CHCH2CHC/Ru(0001) | r2SCAN+rVV10//rev-vdW-DF2 (remark: the same calculation in rev-vdW-DF2 missed its lab check) | formation energy w.r.t. CH4(g) + H2(g) 3.34 eV
NH2* on O-precovered Mo(110), 10.7 O nm⁻², slab area 1.12 × 10⁻¹⁴ cm² per cell | RPBE//rev-vdW-DF2 (remark: the same calculation in rev-vdW-DF2 missed its lab check on clean surfaces; the layer has a lower arrangement that the search missed) | formation energy w.r.t. NH3(g) + H2(g) -0.57 eV | change in adsorbate binding energy from the clean surface (positive = weakened, negative = strengthened) 0.17 eV
F_i in a-InGaZnO4 (quench rate 3 K/ps), site where it relaxes to a fluoride ion in the -1 charge state, d(F–Ga) = 1.93 Å, d(F–Zn) = 2.12, 2.23 Å, EF = EC, μ_F = ½E(F2) | DFT-HSE06 (remark: a learned potential made the glass; not checked against measurements; one site in one model) | charged-state formation energy (q = -1) -2.83 eV